Simulation summary

Compound	Symmetry	Functional	K_0 [GPa]
C3H8O6P2Zn	P21/c	r2SCAN+rVV10	28
Mg₂O₈Ti₃	P6₃mc, no. 186	DFT-r2SCAN	153
LiCoF4	P21/c	r2SCAN+U	69
tantalum trisulfide	P2₁/m, no. 11	r2SCAN+rVV10	62
Rh₅SiSn	P4/mmm, no. 123	DFT-r2SCAN	222
C₅H₆S₄	C2/c, no. 15	r2SCAN+rVV10	11
BaHfSb₂	R3̄m, no. 166	r2SCAN+rVV10	56
Cs2KMnF6	I4/mmm	r2SCAN+U	39